Computed values

cyclo[CH(O)CH2CH2CHCHCH2CH2CH]* on Ir(111); rev-vdW-DF2 (remark: some starts fell apart, so it may be short-lived); shortest bond from adsorbate O to surface Ir 2.00 Å; shortest bond from adsorbate C to surface Ir 2.10 Å; O-C bond length within the adsorbate 1.42 Å; longest C-C bond length within the adsorbate 1.54 Å; C-H bond length within the adsorbate 1.17 Å